Simulation summary

We ran r²SCAN on HSE06 geometries on substitutional chromium in carbon (Fd-3m) (charge -1, spin 1/2, about D2d symmetry, nucleus: Cr with 12 C at 1.78 to 2.57 Å, part of the defect and with the most spin) (remark: transition-metal guests' couplings missed their lab check; the orbital term is left out, and may be large; in a test radical the isotropic part was over 25% off the all-electron value) and found that its axial ⁵³Cr hyperfine coupling b (A∥ = a + 2b) is -20.3 MHz.